Computed values

ordered TaW0.5Mo0.5 (F-43m); HSEsol; electronic density of states near the Fermi level (within about 0.4 eV) 0.628 states/eV per atom
Sc2AsO (R-3m), Si substituting for As, 1 in 7; GGA-PBEsol; electronic density of states near the Fermi level (within about 0.4 eV) 0.423 states/eV per atom
ordered PtSe1.5Te0.5 (P2/m); DFT-LDA; electronic density of states near the Fermi level (within about 0.4 eV) 0.328 states/eV per atom
intermetallic Mg4CuGa (I422); HSE; electronic density of states near the Fermi level (within about 0.4 eV) 0.318 states/eV per atom
ordered Mg0.5Zn0.5Pd (P4/mmm), Pd_Mg^0 defect, 32-atom supercell; r²SCAN; electronic density of states near the Fermi level (within about 0.4 eV) 0.247 states/eV per atom
intermetallic Ru7CoAl8 (Cmmm), Co_Ru^0 defect (site 1 of 4), 32-atom supercell; r2SCAN+rVV10; electronic density of states near the Fermi level (within about 0.4 eV) 0.686 states/eV per atom
uranium iridium carbide (U2IrC2) (I4/mmm); r²SCAN; electronic density of states near the Fermi level (within about 0.4 eV) 0.915 states/eV per atom; spin polarisation near the Fermi level 69.50 %; maximum local spin moment 1.150 Bohr magnetons
RuIrO4 (Cmmm), N substituting for O (next to 2 Ir and 1 Ru), 1 in 16; mBEEF; electronic density of states near the Fermi level (within about 0.4 eV) 0.432 states/eV per atom
cesium rubidium mercury fluoride (CsRbHgF6) (P3m1), H_i^0 defect, 27-atom supercell; r2SCAN+SOC (remark: doubtful: the cells may differ in a second way, such as a distortion that only some of them made, so their differences needn't come from the stated change); electronic density of states near the Fermi level (within about 0.4 eV) 0.442 states/eV per atom
Ca3Ag2Al9 (C2/m), neutral Ca interstitial, 28-atom cell; MS-PBEl; electronic density of states near the Fermi level (within about 0.4 eV) 0.335 states/eV per atom
intermetallic YPd4Zn8 (C2/m); HSE03; electronic density of states near the Fermi level (within about 0.4 eV) 0.384 states/eV per atom
intermetallic Nb2Pd (Fmmm), Mo_Nb defect, 1 in every 18 substituted; GGA-PBEsol; electronic density of states near the Fermi level (within about 0.4 eV) 0.709 states/eV per atom
intermetallic Zr2Cu2Ga3 (P21/m), Zr_i^0 defect, 28-atom supercell; SOGGA; electronic density of states near the Fermi level (within about 0.4 eV) 0.415 states/eV per atom
magnesium lead germanide (Mg7PbGe4) (Imm2), intermediate pair configuration; HSE (remark: doubtful); electronic density of states near the Fermi level (within about 0.4 eV) 0.224 states/eV per atom
cubic Laves phase NbCo2, Cu_Nb defect, 1 in every 8 substituted; HSE; electronic density of states near the Fermi level (within about 0.4 eV) 0.427 states/eV per atom; spin polarisation near the Fermi level 10.29 %; total magnetization of the cell 35.28 Bohr magnetons; maximum local spin moment 2.253 Bohr magnetons
lanthanum gold nitride (LaAuN) (P4/nmm), Vac_Au^0 defect, 24-atom supercell; SCAN; electronic density of states near the Fermi level (within about 0.4 eV) 0.219 states/eV per atom